According to the study of a defect (r2SCAN, against HSE06's band edges), titanium on the gallium site in zinc-blende gallium arsenide (space group F-43m) has an E_form (mid-gap Fermi level, growth conditions favoring the defect) of 1.73 eV.
According to the study of a defect (r2SCAN+rVV10, against HSE06's band edges), interstitial P in Cd7ZnTe8 (space group F-43m) has an E_form (mid-gap Fermi level, growth conditions favoring the defect) of 2.34 eV and an interstitial E_f at EF = Eg/2 (elemental chemical potential) of 2.34 eV.
At the the study of a defect (r2SCAN, against HSE06's band edges) level, an interstitial hydrogen atom in BaGa2As2 (space group P2_1/c) shows an E_form (mid-gap Fermi level, growth conditions favoring the defect) of 1.40 eV.
At the the study of a defect (r2SCAN+rVV10, against HSE06's band edges) level, a native tellurium interstitial in diindium pentatelluride(I) (space group Cc) shows an E_form (mid-gap Fermi level, growth conditions favoring the defect) of 1.18 eV and an interstitial E_f at EF = Eg/2 (elemental chemical potential) of 1.18 eV.
At the the study of a defect (r2SCAN, against HSE06's band edges, with one trapped carrier's self-interaction removed) level, an interstitial sodium atom in Ba3Mo2O9 (space group R-3c) shows an E_form (mid-gap Fermi level, growth conditions favoring the defect) of 1.57 eV and an interstitial E_f at EF = Eg/2 (elemental chemical potential) of 0.31 eV.
At the the study of a defect (r2SCAN+rVV10, against HSE06's band edges) level, manganese on the indium site in AgMg2InTe4 (space group I-42m) shows an E_form (mid-gap Fermi level, growth conditions favoring the defect) of 0.21 eV.
At the the study of a defect (r2SCAN, against HSE06's band edges, with one trapped carrier's self-interaction removed) level, yttrium on the titanium site in Zr2TiO6 (space group P4_2/mnm) shows an E_form (mid-gap Fermi level, growth conditions favoring the defect) of 0.71 eV.
According to the study of a defect (r2SCAN, against HSE06's band edges), an interstitial nitrogen atom in Sn2GeSi (space group I-42d) has an E_form (mid-gap Fermi level, growth conditions favoring the defect) of 3.68 eV and an interstitial E_f at EF = Eg/2 (elemental chemical potential) of 1.43 eV.
At the the study of a defect (r2SCAN, against HSE06's band edges) level, an interstitial phosphorus atom in inverse spinel zinc orthostannate (space group Imma) shows an E_form (mid-gap Fermi level, growth conditions favoring the defect) of 0.94 eV and an interstitial E_f at EF = Eg/2 (elemental chemical potential) of -1.01 eV.
According to the study of a defect (r2SCAN, against HSE06's band edges, with one trapped carrier's self-interaction removed), an interstitial lithium atom in zinc cyanamide (space group I-42d) has an E_form (mid-gap Fermi level, growth conditions favoring the defect) of 0.69 eV and an interstitial E_f at EF = Eg/2 (elemental chemical potential) of -0.92 eV.
At the the study of a defect (r2SCAN, against HSE06's band edges) level, vanadium on the indium site in tetragonal silver indium sulfide shows an E_form (mid-gap Fermi level, growth conditions favoring the defect) of 0.52 eV.
According to the study of a defect (r2SCAN+rVV10, against HSE06's band edges), an interstitial aluminum atom in La3Cu3Bi4 (space group I-43d) has an E_form (mid-gap Fermi level, growth conditions favoring the defect) of 4.05 eV and an interstitial E_f at EF = Eg/2 (elemental chemical potential) of 3.24 eV.
According to the study of a defect (r2SCAN+rVV10, against HSE06's band edges), a native gallium interstitial in Ag2InGaTe2Se2 (space group C2) has an E_form (mid-gap Fermi level, growth conditions favoring the defect) of 1.80 eV and an interstitial E_f at EF = Eg/2 (elemental chemical potential) of 1.03 eV.
At the the study of a defect (r2SCAN, against HSE06's band edges, with one trapped carrier's self-interaction removed) level, aluminum on the tin site in tin disulfide (space group Fd-3m) shows an E_form (mid-gap Fermi level, growth conditions favoring the defect) of 0.86 eV.
At the the study of a defect (r2SCAN+rVV10, against HSE06's band edges) level, nickel on the antimony site in Sb3AsS6 (space group Pmc2_1) shows an E_form (mid-gap Fermi level, growth conditions favoring the defect) of 0.85 eV.
At the the study of a defect (r2SCAN+rVV10, against HSE06's band edges) level, interstitial Co in Ag2CdSnTe3S (space group Cm) shows an E_form (mid-gap Fermi level, growth conditions favoring the defect) of 1.96 eV and an interstitial E_f at EF = Eg/2 (elemental chemical potential) of 1.37 eV.
At the the study of a defect (r2SCAN, against HSE06's band edges) level, an interstitial silicon atom in Sm3Cu3Sb4 (space group I-43d) shows an E_form (mid-gap Fermi level, growth conditions favoring the defect) of 3.50 eV and an interstitial E_f at EF = Eg/2 (elemental chemical potential) of 3.15 eV.
At the the study of a defect (r2SCAN, against HSE06's band edges) level, Pt on Al's site in InAlP2 (space group P-4m2) shows an E_form (mid-gap Fermi level, growth conditions favoring the defect) of 2.40 eV.
At the the study of a defect (r2SCAN, against HSE06's band edges) level, iridium on the boron site in zinc-blende boron phosphide shows an E_form (mid-gap Fermi level, growth conditions favoring the defect) of 3.79 eV.
According to the study of a defect (r2SCAN, against HSE06's band edges), nitrogen on the arsenic site in BeZnSi2As4 (space group I-4) has an E_form (mid-gap Fermi level, growth conditions favoring the defect) of 2.49 eV and a formation energy of the defect on its preferred site (Fermi level at midgap, most favourable chemical potentials) of 2.49 eV.
According to the study of a defect (r2SCAN, against HSE06's band edges), chromium on the aluminum site in AgHg2AlS4 (space group I-42m) has an E_form (mid-gap Fermi level, growth conditions favoring the defect) of 0.86 eV.
At the the study of a defect (r2SCAN, against HSE06's band edges) level, magnesium on the gallium site in Ga3AlP4 (space group I-42m) shows an E_form (mid-gap Fermi level, growth conditions favoring the defect) of 0.49 eV.
According to the study of a defect (r2SCAN+rVV10, against HSE06's band edges), oxygen on the sulfur site in HgCd2S3 (space group Cc) has an E_form (mid-gap Fermi level, growth conditions favoring the defect) of 1.06 eV.
At the the study of a defect (r2SCAN, against HSE06's band edges, with one trapped carrier's self-interaction removed) level, gallium on the germanium site in Sn7GeO16 (space group Immm) shows an E_form (mid-gap Fermi level, growth conditions favoring the defect) of 1.13 eV.